DFT results

ordered In0.25Ga0.5Al0.25P (Pm, No. 6), Hg_In defect, substituted fraction x = 1/4 by DFT (r2SCAN) -> substitution energy E_sub 1.79 eV
La3CSb (Pm-3m, No. 221), Y_La defect, substituted fraction x = 1/24 by SCAN+rVV10 (remark: doubtful: it includes the strain energy of another functional's geometry) -> substitution energy E_sub -0.02 eV
Sc5Si6 (P2/m, No. 10), Mg_Sc defect (site 2 of 3), substituted fraction x = 1/20 by DFT (r2SCAN) -> substitution energy E_sub 2.04 eV
SrMgZn2F8 (Cmmm), Al substituting for Zn, 1 in 8 by DFT (LDA) (remark: doubtful: it includes the strain energy of another functional's geometry) -> substitution energy E_sub -2.39 eV
ScZr3Pd12 (P4/mmm, No. 123), Co_Pd defect (site 4 of 5), substituted fraction x = 1/24 by r²SCAN+rVV10 -> substitution energy E_sub 1.61 eV
Pd3AuTe8 (C2/m, No. 12), As_Au defect, substituted fraction x = 1/4 by r²SCAN+SOC (remark: doubtful: it includes the strain energy of another functional's geometry) -> substitution energy E_sub 0.39 eV
CuMn2S4 (I41/amd, No. 141), Co_Mn defect, substituted fraction x = 1/8 by DFT-PBEsol -> substitution energy E_sub 0.44 eV
BaZnGa (P63/mmc, No. 194), Ca_Ba defect, substituted fraction x = 1/8 by DFT (LDA) (remark: doubtful: it includes the strain energy of another functional's geometry) -> substitution energy E_sub 0.00 eV
Y2Pt4ZnGa3 (C222, No. 21), In_Ga defect (8-fold site), substituted fraction x = 1/9 by SG4 -> substitution energy E_sub 0.46 eV
BaZn6Si2 (P4/mmm, No. 123), Ag_Zn defect (12-fold site), substituted fraction x = 1/24 by DFT (r2SCAN) -> substitution energy E_sub -0.41 eV
FePt2Ni (P4/mmm, No. 123), vanadium incorporated on the nickel sublattice, substituted fraction x = 1/8 by DFT (r2SCAN) (remark: doubtful) -> substitution energy E_sub -1.01 eV
Ti2Ni (Fd-3m, No. 227), Bi_Ti defect (14-fold site), substituted fraction x = 1/16 by DFT (r2SCAN) -> substitution energy E_sub 0.21 eV